With r2SCAN, we obtain for V4GeAsN2 in P-6m2 a saturation magnetization of 0.047 T and a spin polarisation at the Fermi level of -26 %.
Calculations on cubic perovskite thallium manganese chloride in Pm-3m with r2SCAN+U+rVV10 yield a cell volume per atom of 24.8 A^3/atom.
With r2SCAN+rVV10, we obtain for selenium disulfide in C2 an effective mass of electrons of 0.44 m_e.
Calculations on La6CoIn2Ga in R-3 with r2SCAN yield an EFG Vzz (La) of -9.34 ×10²¹ V/m², a ηQ(La) of 0.06, a size of the La NMR quadrupolar coupling CQ of 46.5 MHz, a position of the highest-frequency peak in the lanthanum NQR spectrum of 9.96 MHz, an EFG Vzz (Co) of 0.55 ×10²¹ V/m² and a ηQ(Co) of 0.86.